Ba₂LaTaO₆ (space group Amm2) was studied in GGA-PBE, where its E_form equals -2.98 eV/atom.
Within MACE-MPA-0+D3(BJ) (machine-learned potential), Rb₂CdSeSO₆ (space group R3̄m) (R3̄m-ordered, unlike-pair fraction 0%) is found to have an E_form of -1.63 eV/atom.
Within GGA-PBEsol, ordered Sn₀.₅Ge₀.₅Te (space group Fd3̄m) is found to have an E_form of -0.18 eV/atom.
Within GGA-PBE, Li₂TiTa (space group Pmm2) is found to have an E_form of 0.33 eV/atom.
Within GGA-PBEsol, Nb₂CGe (space group R3̄m) (remark: doubtful: it includes the strain energy of another functional's geometry) is found to have an E_form of -0.51 eV/atom.
Within MS2, zinc-blende CdSe (space group F-43m) (remark: doubtful: it includes the strain energy of another functional's geometry) is found to have an E_form of -0.58 eV/atom. Measurements on CdSe (α, P63mc) find a formation enthalpy of -143.1 kJ/mol (298.15 K, selected value from second and third law evaluations, vapour pressure and EMF).
AgCu₃Ni₂Sn₂ (space group R3m) was studied in revPBE (remark: doubtful: it includes the strain energy of another functional's geometry), where its E_form equals 0.09 eV/atom.
Sb₄NBr (space group P3m1) was studied in optB88-vdW, where its E_form equals 0.20 eV/atom.
FeCoPd (space group P3m1) was studied in RPBE (remark: doubtful: it includes the strain energy of another functional's geometry), where its E_form equals 0.10 eV/atom.
Within rev-vdW-DF2, SnGe5N8 (space group R-3m) is found to have an E_form of 0.04 eV/atom.
Ni6BSi2 (space group P-62m) was studied in MACE-MPA-0 (machine-learned potential), where its E_form equals -0.49 eV/atom.
Within r2SCAN+rVV10, PtNiGe₂ (space group P2₁/m) (remark: doubtful: it includes the strain energy of another functional's geometry) is found to have an E_form of -0.40 eV/atom.
Sr₂TiPbO₆ (space group Amm2) was studied in MS2, where its E_form equals -2.54 eV/atom.
Within GGA-PBE, Al₇P₄As₃ (space group R3m) (R3m-ordered, unlike-pair fraction 29%) is found to have an E_form of -0.56 eV/atom.
Within MACE-MPA-0 (machine-learned potential), GaAlBi2 (space group Pmc21) is found to have an E_form of 0.04 eV/atom.
Within LDA, SrCdPF (space group P4/nmm) is found to have an E_form of -1.93 eV/atom.
CsRbSnF₆ (space group P3̄m1) (P3̄m1-ordered, unlike-pair fraction 100%) was studied in SevenNet-l3i5+D3(BJ) (machine-learned potential), where its E_form equals -2.86 eV/atom.
IrRhAl₂ (space group P4/mmm) was studied in revTPSS, where its E_form equals -1.02 eV/atom.
WTeO₆ (space group P4/mmm) was studied in GGA-PBEsol, where its E_form equals -1.49 eV/atom.
Mg3S2Se (space group P31m) was studied in PET-OMat-S (machine-learned potential), where its E_form equals -1.36 eV/atom.
Within r²SCAN, SnReTe4 (space group P2/m) is found to have an E_form of 0.01 eV/atom.
Within MACE-MPA-0 (machine-learned potential), InGa2Al2Sb5 (space group Imm2) is found to have an E_form of -0.15 eV/atom.
Within GGA-PBEsol, ordered Sn₀.₅Ge₀.₅ (space group P6₃mc) is found to have an E_form of 0.04 eV/atom.
Within GGA-PBE, GeSc₂S₂Te₂ (space group I4̄m2) (remark: doubtful: it includes the strain energy of another functional's geometry) is found to have an E_form of -1.03 eV/atom.